First-principles data

bare Al(111), ordered monolayer of the phosphonic acid C6H7O3P (R-PO(OH)2 → RPO3H* + ½ H2, R = phenyl), 4.15 molecules per nm², 2 per cell; optB88-vdW on rev-vdW-DF2 geometries (remark: this kind of calculation missed its lab check; such changes were mostly too negative; noisy by about 0.05 eV; a thicker slab binds a little more weakly); work-function modification Δϕ due to the coating -1.87 eV
amorphous In-Ga oxide (In:Ga = 1:5), O atom (bonded to 3 Ga; 3.53 Å from the defect) at interstitial H (charge -1; as H on metal; nearest metals Ga at 1.5 Å, Ga at 2.3 Å, Ga at 2.9 Å, Ga at 3.3 Å and In at 3.4 Å); r2SCAN (remark: not checked against measurements; a learned potential made the glass; usually not the lowest form at this charge; without the cell's charged background, about 0.2 eV higher per unit of positive charge; with the core hole its sign may differ); initial-state O 1s binding energy relative to the average for oxygen in the defect-free film 0.57 eV; O 1s binding energy shift without final-state effects, relative to the same atom in the absence of the defect 0.01 eV